{"compound": "β-Si3N4", "space_group": "P63/m, No. 176", "system": "Ir at an interstitial site, total spin moment of 1 μB in the +2 charge state and 2 μB in the +1 charge state", "method": "DD-r2SCAN", "remark": "such values missed their lab check", "relaxation energy (charge +2, from the geometry of charge +1) [eV]": 1.14, "Huang Rhys factor (charge +2, from the geometry of charge +1)": 19, "effective phonon energy (charge +2, along the +2/+1 configuration coordinate) [meV]": 53, "relaxation energy (charge +1, from the geometry of charge +2) [eV]": 1.17, "Huang Rhys factor (charge +1, from the geometry of charge +2)": 23, "effective phonon energy (charge +1, along the +2/+1 configuration coordinate) [meV]": 45}
{"compound": "monoclinic HfO2", "system": "Os atom occupying a Hf lattice site, total spin moment of 2 μB in the +2 charge state and 3 μB in the +1 charge state", "method": "DFT-r2SCAN", "remark": "a lower electronic state was found; such values missed their lab check", "relaxation energy (charge +2, from the geometry of charge +1) [eV]": 1.17, "Huang Rhys factor (charge +2, from the geometry of charge +1)": 33, "effective phonon energy (charge +2, along the +2/+1 configuration coordinate) [meV]": 30, "relaxation energy (charge +1, from the geometry of charge +2) [eV]": 1.51, "Huang Rhys factor (charge +1, from the geometry of charge +2)": 60, "effective phonon energy (charge +1, along the +2/+1 configuration coordinate) [meV]": 22}
{"compound": "diamond cubic Si", "space_group": "Fd-3m, No. 227", "system": "complex of a monovacancy and a substitutional Ge impurity, spin magnetic moments of 1 and 0 μB in charge states -1 and -2, respectively, metastable in charge state -1", "method": "DD-r2SCAN", "remark": "such values missed their lab check", "relaxation energy (charge -1, from the geometry of charge -2) [eV]": 0.28, "relaxation energy (charge -2, from the geometry of charge -1) [eV]": 0.32}
{"compound": "zinc-blende Si0.5Ge0.5", "system": "F at an interstitial site, ordered compound, not a random alloy, M_tot(q = +1) = 0 μB, M_tot(q = 0) = 1 μB", "method": "HISS", "remark": "the same atoms are lower as another defect; one charge is never the lowest (negative U); from an extrapolated curve; such values missed their lab check", "relaxation energy (charge 0, from the geometry of charge +1) [eV]": 0.24, "Huang Rhys factor (charge 0, from the geometry of charge +1)": 14}